Calculated properties

When nickel on the gallium sublattice at the Ga-core 30° Shockley partial dislocation in GaAs (gallium arsenide) (space group #216) (Burgers vector 1/6⟨112⟩, line along ⟨110⟩, glide plane (111), core structure: glide set, with its core atoms paired along the line, one defect per 16.0 Å of line) is calculated with r2SCAN meta-GGA (remark: not checked against measurements), the ε(0/-1) − E_VBM in the bulk is 0.29 eV.